DFT results

Formula & Symmetry & System & Theory & Remark & Result \\
\hline
alpha-cristobalite SiO$_2$ (101) surface carrying 4.9 × 10¹⁴ single silanols/cm² & - & band of the bend of OH bonded to Si (mixed with the Si-O stretch of OH bonded to Si; motion of the slab's own bonds; 4 modes per cell) at the reacting site before the step O-H* + RuCpEt(CO)2 → O-Ru(C5H5)(CO)2* + C2H6, 1.6 nm² cell & DFT (PBEsol) & such values missed their lab check in r2SCAN+rVV10 & harmonic freq. (intensity-weighted avg.) 992 1/cm \\
RuTi & Pm-3m & Ga migration by the vacancy mechanism, on Ru's site, paired with a vacancy of Ru & optB86b-vdW on r²SCAN geometries & not checked against measurements & solute–vacancy binding energy (positive = attractive) 0.04 eV \\